DFT results

tungstenite (WS<sub>2</sub>) (P6<sub>3</sub>/mmc), point defect K<sub>W</sub>; r²SCAN+rVV10; minimum K–S interatomic distance in charge state 0: 2.58 Å; magnitude of the K displacement from its lattice site for defect charge 0: 0.48 Å